crystal, space group, system, theory, In-P bond length (most elongated bond of this type) under a shear strain of 17.5% [Å], In-P bond length (most elongated bond of this type) under a shear strain of 21% [Å], In-P bond length (most elongated bond of this type) under a shear strain of 24.5% [Å], In-P bond length (most elongated bond of this type) under a shear strain of 26.2% [Å], In-P bond length (most elongated bond of this type) under a shear strain of 27.1% [Å], In-P bond length (most elongated bond of this type) under a shear strain of 28% [Å]
InP (indium phosphide), "F4̄3m, No. 216", "under (110)[001] shear, all other stress components relaxed", DFT-r2SCAN, 2.653, 2.677, 2.703, 2.713, 2.715, 2.705